Crystal; Symmetry; System; Theory; Remark; Result
CO2Ti6; No. 58; neutral point defect V_C, 36-atom supercell, elemental reference states; HSE06; doubtful: it includes the strain energy of another functional's geometry; E_f 1.96 eV
Ni4PtSc5(101) slab; No. 123; 9.3 Å thick; vdW-DF3-opt2; doubtful: it includes the strain energy of another functional's geometry; surface formation energy 2.00 J m-2
anatase TiO2; I41/amd; P substituting for Ti, 1 in 10; PET-OMat-S (machine-learned potential); -; substitutional energy 4.59 eV
Cd2ZnS2Te; Imm2; (010) surface, 8.4 Å film; r2SCAN+D4+SOC; doubtful: it includes the strain energy of another functional's geometry; surface formation energy 0.47 J m-2
Ag2Al3CuW2; No. 99; vanadium dopant on a W site (next to 4 Ag, 4 Al and 4 Cu), site fraction 1/8; GAM; -; "D(E) averaged from about 0.4 eV below to about 0.4 eV above EF 0.619 states/eV per atom; spin polarisation in the vicinity of the Fermi level 1.54 %; cell spin magnetic moment 2.578 μ_B; maximum local spin moment 2.245 μ_B"
Ir3Mn(111) slab; No. 221; 6.5 Å thick; r²SCAN; -; surface formation energy 2.29 J m-2
SiTi; -; (010)-oriented film, slab thickness of about 8 Å; r2SCAN+rVV10; -; D(E) averaged from about 0.2 eV below to about 0.2 eV above EF 0.731 states/eV per atom
BaCrSeO6; C2; neutral Cu interstitial, 27-atom cell; HSE06; doubtful; "computed maximum bandgap in the neighbourhood of the Fermi energy 2.156 eV; computed energy of the lowest unoccupied state relative to the highest occupied state 2.156 eV; cell spin magnetic moment 7 μ_B; maximum local spin moment 2.839 μ_B"
CaO6Sr2Ta; No. 14; point defect Ba_Ca, site fraction 1/4; PBEsol; -; D(E) averaged from about 0.4 eV below to about 0.4 eV above EF 0.826 states/eV per atom
Al2As3In4P3; No. 25; point defect Sn_P (site 2 of 3), site fraction 1/6; HSE06; -; "computed maximum bandgap in the neighbourhood of the Fermi energy 0.743 eV; computed energy of the lowest unoccupied state relative to the highest occupied state 0.000 eV"
Ba2InO6Pt; No. 225; point defect P_O, site fraction 1/24; r²SCAN; -; "a-axis lattice constant 8.322 Å; mean dopant-site bond length (CN = 2) 2.241 Å; volume change per atom 3.029 %"
AuPSr(11-20) slab; No. 187; 10.6 Å thick; HSE06; doubtful: it includes the strain energy of another functional's geometry; surface formation energy 0.80 J m-2
Au2Br4LiNa; No. 10; -; vdW-DF2; -; effective mass of electrons 0.42 m_0
La2Sb2Y(100) slab; No. 127; 12.5 Å thick; optPBE-vdW; doubtful: it includes the strain energy of another functional's geometry; surface formation energy 1.23 J m-2
AlAsGaSb; No. 1; neutral point defect Sb_As (site 2 of 3), 36-atom supercell, elemental reference states; r²SCAN; -; E_f 0.55 eV
CoGa2(001) slab; No. 63; 22.4 Å thick; PBEsol; -; electron work function 4.33 eV
AlPt5(10-10) slab; No. 189; 8.3 Å thick; HSE06; -; computed band-gap energy 0.00 eV
Br5ClRb2Sn; No. 107; -; r²SCAN; -; "highest Γ-point phonon frequency of the simulation cell 278.8 cm^-1; alloy formation enthalpy from the Fm-3m parent compounds Rb2SnBr6 and Rb2SnCl6 2.855 meV/atom"
ZrSnSe4; Cmc21; -; LDA; doubtful; effective mass of electrons 0.43 m_0
delta′-NTi2; -; point defect Mo_Ti, site fraction 1/20; SevenNet-0 (machine-learned potential); -; substitutional energy 1.12 eV
FeNi3Pt4(100) slab; No. 139; 5.7 Å thick; PBEsol; -; surface formation energy 2.51 J m-2
Au4PtSc5(110) slab; No. 123; 7.1 Å thick; PET-OMat-S (machine-learned potential); -; surface formation energy 1.06 J m-2
Al3La3Si(010) slab; No. 44; 8.8 Å thick; HSE06; doubtful: it includes the strain energy of another functional's geometry; surface formation energy 1.19 J m-2
Hg2S3SeZn2; No. 8; point defect Br_Se, site fraction 1/4; r²SCAN; -; "computed maximum bandgap in the neighbourhood of the Fermi energy 0.685 eV; computed energy of the lowest unoccupied state relative to the highest occupied state 0.000 eV"
NbW2B6; R-3m; -; PET-OMAD-S (machine-learned potential); -; compression modulus 284 GPa
Cu4LaSc(10-10) slab; No. 191; 3.7 Å thick; HSE06; doubtful; D(E) averaged from about 0.2 eV below to about 0.2 eV above EF 0.678 states/eV per atom
PdSb4Si2Ti8; No. 5; neutral point defect O_i, supercell size: 30 atoms; r2SCAN+D3(BJ)-ATM; -; D(E) averaged from about 0.4 eV below to about 0.4 eV above EF 0.708 states/eV per atom
Te8TiWZr2; No. 12; 2D form, 1L; rVV10; -; cleaving energy 0.48 J m-2
La2RhSn4; Amm2; (010) surface, 4.6 Å film; optB88-vdW; -; electron work function 3.35 eV
LaO3Y; No. 31; -; PBEsol; -; computed band-gap energy 2.38 eV
CaYZn10; No. 47; point defect Hg_Zn (site 2 of 5), site fraction 1/20; r²SCAN; -; substitutional energy 0.25 eV
As5In8P2Sn; No. 3; large pair separation; r²SCAN; -; "a-axis lattice constant 8.545 Å; lattice constant b 12.44 Å; c-axis lattice parameter 8.603 Å; minimum distance between the two tin atoms 7.539 Å"